| formula | symmetry | system | functional | result | experimental value |
|---|---|---|---|---|---|
| tetragonal indium(III) phosphide | P4$_2$/mnm | - | DD-r2SCANH+SOC | calculated band gap 1.67 eV | InP (zincblende, F-43m): band gap 1.34 eV (298 K, direct) |
| tetragonal Hf$_2$Pd$_3$Ag | P4mm | +1% uniaxial strain along [001] | HSE06 | density of states within about 0.2 eV of the Fermi level 0.277 states/eV per atom; energy relative to the unstrained cell 1.059 meV/atom; uniaxial stress, positive in tension 1.814 GPa | - |
| tetragonal La$_2$YSnN | P4/mmm | - | HSE06 | density of states within about 0.2 eV of the Fermi level 0.592 states/eV per atom | - |
| tetragonal ordered In$_{0.8}$Ga$_{0.2}$P$_{0.8}$As$_{0.2}$ | I$\bar{4}$m2 | at 2 GPa | HSE06 | volume 24.4 Å³ per atom | - |